Simulation summary

DFT-PBEsol gives rock-salt RbBr (Fm-3m) (+1.5% biaxial strain in the (110) plane) a calculated lowest direct band-gap energy E_dir of 4.182 eV. In experiments on unstrained RbBr (Fm-3m), the band gap is 7.7 eV (single crystal).

PBEsol+D3(BJ) gives Ge3Si3N8 (C2, #5) (ε = +1% along [100], all other strain components zero) (remark: doubtful) a direction-averaged hole mass mh (harmonic mean) of 1.408 m0.

PBE0 gives silver diphosphide (P2_1/c, #14) a calculated lowest direct band-gap energy E_dir of 2.040 eV.

AM05 predicts that HfSi5N8 (Pm, #6) (same cell size and shape as GeSi5N8) has a calculated lowest direct band-gap energy E_dir of 3.112 eV.

DFT-PBEsol predicts that CsGeI2Br (Pmmm, #47) (+2% biaxial strain parallel to (001)) has a minimum optical phonon frequency ω_min at the Γ point (imaginary modes negative) of -93.49 1/cm.

PET-MAD-S 1.6 (machine-learned potential) gives WMoN2 (P3m1) (-3% biaxial strain in the (0001) plane) a volume of 11.5 Å^3/atom.

MACE-MPA-0+D3(BJ) (machine-learned potential) predicts that Ga2Al5As7 (C2, #5) (C2 site ordering, fraction of unlike pairs = 52%) has an energy measured from that of the C2 ordering with an unlike-pair fraction of 48% of 0.623 meV/atom.

DFT-PBEsol predicts that KLaZr2O6 (I-42m, #121) (-3.6% biaxial strain parallel to (001)) has an average electron effective mass of 1.03 m0.